DFT results

| compound | system | functional | remark | Bader partial charge on the reacting O atom in the transition-state structure [e] | Bader partial charge on the reacting As atom in the transition-state structure [e] |
|---|---|---|---|---|---|
| amorphous HfO2 surface with an OH density of 6.7 nm⁻² | reaction O-H* + AsH3 → O-AsH2* + H2, surface cell area 1.19 nm² | r²SCAN+rVV10 | one patch of a glass that a learned potential made | -1.24 | 1.05 |